DFT results

## non-crystalline InGaZnO₄, Ga atom (neighbours O at 1.82, 1.83, 1.85 and 1.91 Å; nearest metal In at 2.92 Å; 2.92 Å from the defect) at interstitial H (charge 0; as H on metal; nearest metals Zn at 1.7 Å, Zn at 2.7 Å, Zn at 2.8 Å, Ga at 2.9 Å and Zn at 3.0 Å)
HSE06 on r2SCAN geometries results
remark: a learned potential made the glass; this form is never the stable one in HSE06
net s spin on the atom (in its PAW sphere): -0.001 electrons
net p spin on the atom (in its PAW sphere): -0.001 electrons
net d spin on the atom (in its PAW sphere): 0.000 electrons

## α-quartz SiO₂, Ce incorporated on the Si sublattice
HSE06 results
remark: less sure for a partly filled d or f shell; the host's gap may be too narrow; not checked against measurements
transition level above valence band (0/-1): 4.76 eV
transition level below conduction band (0/-1): 3.06 eV